Calculated properties

trigonal In$_6$PSb$_5$ [#156] | r²SCAN | density: 5.472 g/cm³ | mean distance to the nearest neighbour: 2.764 Å | lattice constant a: 4.550 Å | lattice constant c: 22.49 Å | mean distance from the In site to its 4 nearest neighbours: 2.796 Å
orthorhombic Cs$_3$H$_2$F [#71], (001)-plane biaxial strain: -0.75% | PBEsol | energy relative to the unstrained cell: 0.279 meV/atom | mean in-plane stress, positive in tension: -0.209 GPa
rhombohedral CaGeIn$_4$S$_8$ [#160] | SevenNet-0 (machine-learned potential) (remark: without LO-TO splitting) | top optical phonon: 331 cm-1
rhombohedral Lu$_6$CoO$_{12}$ [#148] | OFR2 | density of states within about 0.4 eV of the Fermi level: 0.568 states/eV per atom | spin polarisation near the Fermi level: -47.92 % | largest spin moment on one atom: 1.360 μB
Ge2Si5C [Pmm2] | HISS | volume: 18 Å³/atom
rhombohedral NaLuPoTe [#160], SL with (m, n) = (1, 1) | PET-MAD-S 1.6 (machine-learned potential) | elastic Debye temperature: 179.6 K
rhombohedral ordered In$_{0.6}$Al$_{0.4}$P$_{0.6}$As$_{0.4}$ [#160], under 6 GPa | PBE0 | volume: 23 Å³/atom
NaIrTe2 [P63/mmc], +1.5% biaxial strain in the (0001) plane | LDA | energy relative to the unstrained cell: 4.135 meV/atom | mean in-plane stress, positive in tension: 1.734 GPa
orthorhombic TiTaWMo [#47] | PET-MAD-S 1.6 (machine-learned potential) (remark: without LO-TO splitting) | top optical phonon: 259 cm-1
rhombohedral MgSn$_2$WO$_6$ [#146] | PET-OMat-S (machine-learned potential) (remark: doubtful) | lowest optical phonon at the zone centre (negative if imaginary): 27.43 cm⁻¹
cubic ordered Cd$_{0.25}$Hg$_{0.75}$Te [#215] | Stillinger-Weber (force field) | energy of mixing from CdTe and HgTe in the F-43m structure: 0.013 meV/atom
orthorhombic SiSe$_2$ [#72], under 8 GPa | r²SCAN+D3(BJ) | lowest optical phonon at the zone centre (negative if imaginary): 101.3 cm⁻¹
Ba2ZnSbO6 [Fm-3m] | SevenNet-0 (machine-learned potential) | longitudinal speed of sound in a polycrystal: 4.692 km/s | transverse speed of sound in a polycrystal: 2.177 km/s | elastic Debye temperature: 301.1 K
GaAl3N3P [Cm], -3% biaxial strain in the (010) plane | PET-MAD-S 1.6 (machine-learned potential) | volume: 12 Å³/atom
rhombohedral ordered In$_{0.4}$Al$_{0.6}$P$_{0.6}$As$_{0.4}$ [#160] | PBEsol | volume: 23 Å³/atom
cubic HfAuGa [#216] | LDA | calculated smallest direct gap: 0.848 eV